Computed values

crystal  symmetry  functional  remark  calculated bandgap [eV]
C22H24N4O4Zn  P-1  hybrid DFT (HSE06)  -  2.87
SrCa6Mg  R-3m  DFT (r2SCAN)  -  0.00
Fe2O(BO3)  Pmc21  hybrid DFT (HSE06)  -  0.76
Sc4CS2  Cmmm  DFT (r2SCAN)  -  0.00
S4Tm2Yb  Pnma  hybrid DFT (HSE06)  4f levels left out  0.93
Br3Cl2NSc4  C2/m  hybrid DFT (HSE06)  -  0.00
Ac2AgO8Pu  P-1  hybrid DFT (HSE06)  -  2.29
Nd2O7Pt2  Fd-3m  GW (G₀W₀@r2SCAN)  4f levels left out  2.63